Within r2SCAN, Cu₃P₈S₆Cl₃ (No. 62) is found to have a calculated band gap of 1.98 eV. TlRbGeI₄ (No. 107) was studied in HSE06, where its calculated band gap equals 1.17 eV.